First-principles data

gaseous BF3(SMe2)⁺, doublet, in loosely held pieces, cation of: (dimethyl sulfide)trifluoroboron / ωB97X-D3(BJ) / q_Hirshfeld(B): 0.45 e / least positive Hirshfeld partial charge among the fluorine atoms: -0.15 e / maximum F partial atomic charge (Hirshfeld): -0.12 e / Hirshfeld atomic spin population of boron: 0.00 / lowest Hirshfeld spin population on a single F atom: 0.00 / maximum Hirshfeld spin population on a single F atom: 0.01
orthorhombic molybdenum mononitride in Pnma, orthorhombic, Al diffusion by exchange with a vacancy, substituting for Mo, with an Mo vacancy partner, cell setting b < c < a, rich conditions bounded by the elemental phases or by spontaneous vacancy formation, other compounds neglected / PBEsol on r2SCAN geometries (remark: the same calculation in r2SCAN missed its lab check; the perfect host can distort, which makes this less sure; a structure wasn't relaxed in its final electronic state; diffusion in real samples may be far faster) / diffusion activation energy at the equilibrium vacancy concentration under Mo-rich conditions: 3.77 eV / diffusion activation energy at the equilibrium vacancy concentration under N-rich conditions: 2.70 eV
InGaZnO4 in P2/m, Tc on Ga's site, Ga and Zn ordered in rows, charge +2, spin 1, about Cs symmetry, nucleus: O with 1 Tc at 1.78 Å and 2 Zn at 2.09 Å, 1.78 Å from the atom with the most spin / r2SCAN on HSE06 geometries / quadrupolar coupling constant χ of oxygen-17: 5.68 MHz / spin-up minus spin-down electron count in the atom's Voronoi cell: 0.112 electrons
clean tungsten (110) surface, reaction F* + BF2* → BF3 (ligand's removal by a reducing agent's fragment; following BF3 → BF2* + F*; the grafted B is bonded to two W of the surface), 1.13 nm² supercell / rev-vdW-DF2//r2SCAN+rVV10 (remark: not checked against measurements) / ΔE‡: 0.22 eV / barrier for the back reaction of the adsorbed products: 0.32 eV
anti-aligned bilayer HfS₂ under interlayer sliding (initial stacking AbC AcB, final stacking AbC BaC), vertical pressure Pz = 4 GPa, site labels in bottom-up order, uppercase anions / optB86b-vdW (remark: not checked against measurements) / fixed lattice constant (a = a_monolayer): 3.612 angstrom / change in the potential step ΔV = V(vacuum above) − V(vacuum below): -85.5 mV / switchable P_2D (half the absolute change in vertical dipole per area): 0.378 pC/m / monolayer 2D elastic constant C11: 84.6 N/m / monolayer 2D elastic constant C12: 14.8 N/m
wurtzite AlN with Ca on 12.5% of the cation sites and Ge on 12.5% of the cation sites, stress-free, one quasi-random Al36Ca6Ge6N48 cell / DFT (PBEsol) / static k value perpendicular to the c-axis at fixed strain: 9.44 / ε∥(0) for E ∥ c at fixed strain: 10.62
gaseous Sn(CF3), name: (trifluoromethyl)tin / ωB97M-V without VV10//ωB97X-D3(BJ) / μ: 3.06 D
cubic copper in Fm3̄m, cubic, substitutional W-S pair (both on Cu sites), 108-site supercell, 3.96 Å apart, on lattice sites 3.57 Å apart, sharing no host neighbours / RPBE on rescaled r2SCAN geometries (remark: the same calculation in r2SCAN missed its lab check on indium's pairs in Cu and Ag; the interaction reaches far, so further shells and periodic images may matter) / binding energy of the complex (positive if association is favoured): -0.087 eV